Q: What does HSE06 give for Ni5Mo (space group P-62m, hexagonal) (remark: doubtful: it includes the strain energy of another functional's geometry)?
A: The E_form is 0.16 eV per atom.

Q: What does EV93 give for Ca-site Na (NaCa) in MgCaAsO4F (space group C2/c, monoclinic) (1 of 4 replaced)?
A: The cell spin magnetic moment is 0.999 μB and the maximum local spin moment is 0.362 μB.

Q: What does r2SCAN give for the (001) surface of AuAl (space group P4/nmm) (10.5 Å film)?
A: The specific surface energy is 0.92 J m-2.

Task: estimate the OFR2 result for V2Rh2In (space group I4/mmm) (remark: doubtful: the average over energy may be far from the value at the Fermi level itself, and can even change the other way).
Answer: electronic density of states near the Fermi level (within about 0.4 eV) 0.789 states/eV per atom

Task: estimate the r2SCAN result for Si-site Sn (SnSi) in Ni2ZrSi2 (space group I4/mmm, tetragonal) (1 of 10 replaced).
Answer: substitution energy E_sub 2.00 eV

Task: estimate the HISS result for the (001) surface of Tl2ZnF4 (space group I4/mmm) (6.9 Å film).
Answer: computed lowest direct band-gap energy E_dir 5.810 eV

Task: estimate the HSE12s result for ordered Hf0.75Zr0.25CoNiIn (space group P-43m, cubic).
Answer: magnetic moment per atom 0.50 μ_B/atom

Task: estimate the PET-OMat-S (machine-learned potential) result for NiPdCo2Ge8 (space group C2, monoclinic).
Answer: cell volume per atom 15.6 Å³ per atom

Q: What does HSE06 give for a (100) slab of strontium trisulfide (SrS3) (space group Aea2, orthorhombic) (10.1 Å thick film)?
A: The VBM depth below vacuum is 5.07 eV.

Q: What does r2SCAN give for Ga4PBiSb2 (space group P-42m, tetragonal)?
A: The bulk modulus B_0 is 56 GPa.

Task: estimate the PBEsol result for the (001) surface of Cr2ZrS4 (space group C2/m) (10.8 Å film).
Answer: mean distance to the closest neighbouring atom 2.384 Å, slab thickness between the outermost nuclei 8.694 Å and shortest interatomic distance d_min 2.325 Å

Task: estimate the PBEsol+DMFT result for FeSc4Te (space group C2/c, monoclinic).
Answer: computed E_g 0.00 eV

Q: What does PBEsol give for Ru-site Cu (CuRu) in B2 ruthenium monosilicide (1 of 16 replaced)?
A: The electronic density of states near the Fermi level (within about 0.4 eV) is 0.228 states/eV per atom.

Q: What does r2SCAN give for a neutral Pt-on-Al antisite (site 1 of 5) in Pt3Cu2Al10 (space group C2/m) (45-atom cell, from the pure elements)?
A: The ΔE_f is 1.09 eV.

Q: What does HSE06 give for ordered CuIn0.5Al0.5Te2 (space group I-4, tetragonal)?
A: The computed lowest direct band-gap energy E_dir is 1.560 eV.

Q: What does r2SCAN give for SnGeTe2 (space group Pmc21)?
A: The computed E_g is 0.35 eV.

Task: estimate the LDA result for a neutral O interstitial defect (O_i) in ordered GaP0.75As0.25 (space group Cc, monoclinic) (relative to the pure elements, supercell of 32 atoms) (remark: doubtful: it includes the strain energy of another functional's geometry).
Answer: ΔE_f -1.78 eV

Q: What does r2SCAN give for the neutral Al vacancy (VAl) (site 1 of 3) in Al8AgY2 (space group P4/mmm, tetragonal) (33-atom simulation cell)?
A: The mean outward relaxation of the nearest neighbours around the defect is 0.001 Å and the max. displacement of host atoms is 0.095 Å.

Q: What does HSEsol give for the (11-20) surface of In3Ga2PSb4 (space group R3m) (6.6 Å film)?
A: The computed lowest direct band-gap energy E_dir is 0.939 eV.

Task: estimate the PBEsol result for CuFrO2(100) (space group Cmcm, orthorhombic) (11.0 Å thick film).
Answer: specific surface energy 0.17 J m-2

Q: What does MS-B86bl give for a film with its surfaces parallel to the (001) planes of Au3Y2La3 (with a thickness of about 11 Å, orientation given in the ordered crystal's own axes)?
A: The electronic density of states near the Fermi level (within about 0.2 eV) is 1.367 states/eV per atom.

Task: estimate the BEEF-vdW result for the (100) surface of VSnO4 (space group I41md) (9.8 Å film) (remark: doubtful: it includes the strain energy of another functional's geometry).
Answer: specific surface energy 0.49 J m-2

Q: What does PET-OMat-S (machine-learned potential) give for PdRuNb6 (space group Pm-3, cubic)?
A: The E_form is -0.16 eV per atom.

Task: estimate the vdW-DF result for Ti-site Cu (CuTi) in A15 AuTi3 (1 of 24 replaced) (remark: doubtful: it includes the strain energy of another functional's geometry).
Answer: substitution energy E_sub 0.87 eV

Q: What does MS-PBEl give for Zn-site Ga (GaZn) (6-fold site) in Zn2Ta (space group P6_3/mmc, hexagonal) (doped with 12.5% gallium)?
A: The electronic density of states near the Fermi level (within about 0.4 eV) is 0.411 states/eV per atom.

Q: What does HSE06 give for La2RhAl4Ge2 (space group I4/mmm)?
A: The electronic density of states near the Fermi level (within about 0.2 eV) is 0.295 states/eV per atom.

Task: estimate the optB88-vdW result for Al4Sc4SO11 (space group P1, triclinic) (two solute atoms far from each other).
Answer: computed max. energy gap near E_F 3.830 eV and computed HOMO-LUMO gap 3.830 eV

Task: estimate the HSE12 result for Ag2CaBa2S4(010) (space group C2/m, monoclinic) (8.1 Å thick film).
Answer: electron affinity χ 2.41 eV

Task: estimate the PET-OMAD-S (machine-learned potential) result for a neutral Ir-on-Pt antisite (Ir_Pt) in Pt3Ir3V2 (space group P-6m2, hexagonal) (relative to the pure elements, supercell of 24 atoms).
Answer: ΔE_f -0.18 eV

Task: estimate the r2SCAN result for Rb3As2(110) (space group C2/c, monoclinic) (6.3 Å thick film).
Answer: work function Φ 1.82 eV

Task: estimate the r²SCAN+SOC result for Mo2Ta(110) (space group P4/mmm, tetragonal) (6.7 Å thick film).
Answer: specific surface energy 3.13 J m-2

Q: What does SevenNet-l3i5 (machine-learned potential) give for CuMg2As2O8 (space group P-1, triclinic)?
A: The E_form is -1.65 eV per atom.